Simulation summary

At the rMS-RPBEl level, PtNi3Al4 (Im-3m) shows a formation enthalpy of -0.8 eV atom⁻¹.